| compound | space group | case | functional | remark | result |
|---|---|---|---|---|---|
| SrLaI4 | C2/c | - | DFT (PBEsol) | doubtful | DOS within ~0.4 eV of EF 0.255 states/eV per atom |
| B2 MgAu | - | palladium dopant on a gold site, 1 in 16 | DFT (PBEsol) | doubtful: it includes the strain energy of another functional's geometry | substitution energy E_sub -0.3 eV |